## CH3CCH/Mo(110) adsorption system
detailed balance with unit sticking on r2SCAN+rVV10//rev-vdW-DF2 results
remark: the same calculation in rev-vdW-DF2 missed its lab check on binding energies
log10 of the thermal desorption rate constant k_des in s⁻¹ at 200 °C: -28.4
log10 of the thermal desorption rate constant k_des in s⁻¹ at 300 °C: -20.4
log10 of the thermal desorption rate constant k_des in s⁻¹ at 400 °C: -14.8

## Al(CH3)Cl2/Ru(0001) adsorption system
detailed balance with unit sticking on optB88-vdW//rev-vdW-DF2 results
remark: the same calculation in rev-vdW-DF2 missed its lab check on binding energies; a bond is so stretched that an adsorbate may be little more than its pieces; some starts fell apart, so it may be short-lived
log10 of the thermal desorption rate constant k_des in s⁻¹ at 200 °C: -7.1
log10 of the thermal desorption rate constant k_des in s⁻¹ at 300 °C: -3.0
log10 of the thermal desorption rate constant k_des in s⁻¹ at 400 °C: -0.1